Simulation summary

CoF3 (space group C2/c) by G0W0 from HSE06 → smallest direct QP gap between same-spin bands from one-shot GW on HSE06 5.65 eV, exchange splitting of the conduction band minimum from G0W0 on top of HSE06 0.00 eV, G₀W₀(HSE06) fundamental gap 5.63 eV, splitting between majority- and minority-spin valence band edges in HSE06-based G0W0 0.00 eV
ordered Sn0.5Ge0.5S (space group R3m, no. 160) by HSE06 → calculated band gap Eg 0.30 eV
lithium tin arsenide Li8SnAs (space group P6/mmm, no. 191) by PBE → volume 19.6 Å3/atom
FeTcO3 (space group Pna21) by HSE06 → volume 10.4 Å3/atom
tungsten beryllium carbide WBe4C3 (space group P63/mmc, no. 194) by r²SCAN → crystal density 7.03 g/cc, energy relative to competing phases 18 meV per atom, cohesive energy (E_coh) 5.99 eV per atom
ZrNI (space group Pmmn, no. 59) by PBE → crystal density 4.68 g/cc, energy relative to competing phases -135 meV per atom, cohesive energy (E_coh) 5.69 eV per atom [measured: density = 5.31 g/cm³ (FeOCl type, X-ray density, X-ray powder diffraction)]
NaAuS (space group Cmcm) by r²SCAN+rVV10 → volume 22.3 Å3/atom
hexagonal YSF by r²SCAN → calculated band gap Eg 2.97 eV
thallium nickel cobalt selenide TlNiCoSe2 (space group P4/nmm, no. 129) by r²SCAN → magnetic moment per atom 0.27 μB per atom
thallium copper oxide Tl2Cu3O4 (space group Cmmm, no. 65) by r²SCAN+rVV10 → crystal density 7.53 g/cc, cohesive energy (E_coh) 3.85 eV per atom, electronic DOS g(EF) 0.086 per eV per atom
Ca5Y2Ge2Si8 (space group Amm2, no. 38) by r²SCAN → magnetic moment per atom 0.03 μB per atom
NaZnN (space group I4/mmm) by r²SCAN → energy relative to competing phases -17 meV per atom
Cs2PdPb4 (space group I4/mcm) by r²SCAN+rVV10 → largest local moment 0.02 Bohr magnetons, Js 0.01 T, absolute DOS spin polarization at EF 33 %, energy of the lowest non-ferromagnetic order relative to the ferromagnetic state 4 meV per magnetic atom
cobalt chromium selenide Co3Cr3Se8 (space group R-3m, no. 166) by r²SCAN → crystal density 5.78 g/cc, energy relative to competing phases 26 meV per atom, cohesive energy (E_coh) 3.80 eV per atom
Co2WCl7 (space group P2/c) by r²SCAN+U+rVV10 → E_f -1.03 eV per atom
calcium thorium nitride CaThN2 (space group I41/amd, no. 141) by r²SCAN+rVV10 → magnetic moment per atom 0.00 μB per atom
Ru4B5P (space group P-6m2, no. 187) by r²SCAN → E_f -0.28 eV per atom
Li2HfCl4F2 (space group I4/mmm, no. 139) by r²SCAN+rVV10 → modulus of rigidity 17 GPa, elastic modulus 42 GPa
Eu2SiO4 (space group Ama2) by r²SCAN → crystal density 6.47 g/cc, cohesive energy (E_coh) 6.10 eV per atom [measured: Eu2SiO4 (monoclinic, P21/c): density = 6.67 g/cm³ (single crystal, 293 K)]
cesium calcium ytterbium fluoride Cs2CaYbF6 (space group Fm-3m, no. 225) by PBE → E_f -3.37 eV per atom
praseodymium thorium sulfide Pr5Th3S6 (space group R-3m, no. 166), spin-unpolarized by r²SCAN+rVV10 → incompressibility 88 GPa
Na3P11 (space group Pbcn) by r²SCAN → crystal density 2.12 g/cc, energy relative to competing phases -6 meV per atom, cohesive energy (E_coh) 3.21 eV per atom
orthorhombic CsSrCl3 (space group Pnma, no. 62) by PBE → E_f -2.34 eV per atom
silver lutetium sulfide AgLuS2 (space group I41md, no. 109) by r²SCAN → volume 21.0 Å3/atom